Computed values

r2SCAN meta-GGA predicts that CuAlGeS4 (I-4) (remark: signs depend on the cell's orientation) has an e14 component of the piezoelectric stress tensor of -0.07 C/m2, an e15 component of the piezoelectric stress tensor of 0.09 C/m2, an e31 component of the piezoelectric stress tensor of 0.08 C/m2 and an e36 component of the piezoelectric stress tensor of -0.17 C/m2. r²SCAN and HSE06 predicts that Ag5CuF8 (I-4, No. 82) (remark: signs depend on the cell's orientation) has an e14 component of the piezoelectric stress tensor of -0.01 C/m2, an e15 component of the piezoelectric stress tensor of -0.03 C/m2, an e31 component of the piezoelectric stress tensor of -0.46 C/m2 and an e36 component of the piezoelectric stress tensor of 0.06 C/m2. r2SCAN meta-GGA predicts that ScNbSi2O8 (I-4m2, No. 119) (remark: signs depend on the cell's orientation) has an e15 component of the piezoelectric stress tensor of 0.64 C/m2 and an e31 component of the piezoelectric stress tensor of 0.31 C/m2. r²SCAN+rVV10 and r²SCAN predicts that Te2SeO7 (Pmn21) (remark: signs depend on the cell's orientation) has an e15 component of the piezoelectric stress tensor of 0.30 C/m2, an e24 component of the piezoelectric stress tensor of 0.04 C/m2, an e31 component of the piezoelectric stress tensor of 0.67 C/m2, an e32 component of the piezoelectric stress tensor of 0.58 C/m2 and an e33 component of the piezoelectric stress tensor of 0.67 C/m2. r2SCAN meta-GGA predicts that CaLa2S4 (I-42d) (remark: signs depend on the cell's orientation) has an e14 component of the piezoelectric stress tensor of -0.34 C/m2 and an e36 component of the piezoelectric stress tensor of -0.43 C/m2. r²SCAN+U and HSE06 predicts that melilite-type Ba2FeGe2O7 (remark: signs depend on the cell's orientation) has an e14 component of the piezoelectric stress tensor of 0.13 C/m2 and an e36 component of the piezoelectric stress tensor of -0.07 C/m2. r²SCAN+U and HSE06 predicts that Gd5Mo2O12 (P1, No. 1) (remark: signs depend on the cell's orientation) has an e21 component of the piezoelectric stress tensor of -0.05 C/m2, an e22 component of the piezoelectric stress tensor of -0.01 C/m2, an e23 component of the piezoelectric stress tensor of -0.01 C/m2, an e24 component of the piezoelectric stress tensor of -0.04 C/m2, an e25 component of the piezoelectric stress tensor of 0.02 C/m2 and an e26 component of the piezoelectric stress tensor of -0.03 C/m2. r²SCAN+U and HSE06 predicts that MoO(PO4) (Cc, No. 9) (remark: signs depend on the cell's orientation) has an e11 component of the piezoelectric stress tensor of -0.03 C/m2, an e12 component of the piezoelectric stress tensor of -0.03 C/m2, an e13 component of the piezoelectric stress tensor of 0.66 C/m2, an e15 component of the piezoelectric stress tensor of 0.62 C/m2, an e24 component of the piezoelectric stress tensor of -0.01 C/m2 and an e26 component of the piezoelectric stress tensor of -0.01 C/m2. r²SCAN+rVV10 and r²SCAN predicts that AlBS3 (Cmc21) (remark: signs depend on the cell's orientation) has an e15 component of the piezoelectric stress tensor of -0.07 C/m2, an e24 component of the piezoelectric stress tensor of 0.03 C/m2, an e31 component of the piezoelectric stress tensor of -0.26 C/m2, an e32 component of the piezoelectric stress tensor of 0.00 C/m2 and an e33 component of the piezoelectric stress tensor of 0.21 C/m2. r2SCAN meta-GGA predicts that Rb2Ca2Si3O9 (Pc, No. 7) (remark: signs depend on the cell's orientation) has an e11 component of the piezoelectric stress tensor of 0.26 C/m2, an e12 component of the piezoelectric stress tensor of 0.04 C/m2, an e13 component of the piezoelectric stress tensor of 0.09 C/m2, an e15 component of the piezoelectric stress tensor of 0.07 C/m2, an e24 component of the piezoelectric stress tensor of -0.34 C/m2 and an e26 component of the piezoelectric stress tensor of 0.03 C/m2. r²SCAN+U and HSE06 predicts that Na2Co(HPO3)2 (P2_12_12_1, No. 19) (remark: signs depend on the cell's orientation) has an e14 component of the piezoelectric stress tensor of 0.06 C/m2, an e25 component of the piezoelectric stress tensor of 0.04 C/m2 and an e36 component of the piezoelectric stress tensor of 0.00 C/m2. r²SCAN+rVV10 and r²SCAN gives AgCdAlTe3 (Cm, No. 8) (remark: signs depend on the cell's orientation) an e11 component of the piezoelectric stress tensor of 0.17 C/m2, an e12 component of the piezoelectric stress tensor of -0.06 C/m2, an e13 component of the piezoelectric stress tensor of -0.05 C/m2, an e15 component of the piezoelectric stress tensor of -0.04 C/m2, an e24 component of the piezoelectric stress tensor of 0.00 C/m2 and an e26 component of the piezoelectric stress tensor of -0.04 C/m2.